When a P_Se center in NbWSe₂Te₂ [P6̄m2] (1/8 substitution) is calculated with PBE+D3(BJ), the substitution energy E_sub is 0.92 eV. When a Sb_Mg center in magnesium monoxide (1/16 substitution) is calculated with DFT-LDA (remark: doubtful: it includes the strain energy of another functional's geometry), the substitution energy E_sub is 8.97 eV. We ran r²SCAN on a Tl_Cd center (next to 3 S and 1 Te) in Cd₂MgZnS₃Te [Pm] (1/8 substitution) and found that its substitution energy E_sub is 1.63 eV. When an Al_Re center in PbRe₂O₆ [R3̄m] (1/6 substitution) is calculated with GGA-PBE (remark: doubtful), the substitution energy E_sub is -3.95 eV.